## Y3Fe6Co2Ni in #166
DFT-r2SCAN results
field gradient Vzz (Fe): -5.17 ×10²¹ V/m²
field gradient's asymmetry (Fe): 0.27
field gradient Vzz (Co): -8.37 ×10²¹ V/m²
field gradient's asymmetry (Co): 0.00
quadrupole coupling size (Co): 85.1 MHz
highest NQR line (Co): 18.2 MHz

## CePuO5 in #15
DFT-r2SCAN results
electron density of states mass: 13 m_e
effective density of conduction states at 300 K: 1.2e+21 per cm³
distance to the next conduction band of its spin: 0.00 eV
distance to the conduction bottom of the other spin: 0.30 eV
hole mass: 3.8 m_e
hole density of states mass: 2.4 m_e

## InF2 in #12
DFT-r2SCAN results
mean Bader basin volume (In): 16.1 Å³
mean Bader basin volume (F): 14.1 Å³

## SrMgRh in #62
DFT-r2SCAN results
wavelength (dip in reflectance): 400 nm
reflectance (dip in reflectance): 50 %

## Ag2TcCl4F2 in C2/m
r2SCAN+rVV10 results
nearest neighbours (Tc–F): 1.91 Å
nearest neighbours (Tc–Cl): 2.37 Å
nearest neighbours (Ag–Cl): 2.84 Å

## ScNi12Sn3 in #123
DFT-r2SCAN results
formation energy: -0.2 eV per atom

## KSbP2S6 in #4
DFT-r2SCAN results
electrons per atom (filled shells, S 3p): 4.6
band centre from the valence band top (filled shells, S 3p): -2.11 eV

## ScZr2SnC in #123
DFT-r2SCAN results
nearest neighbours (Sc–C): 2.26 Å
nearest neighbours (Zr–C): 2.28 Å
nearest neighbours (Zr–Sn): 3.21 Å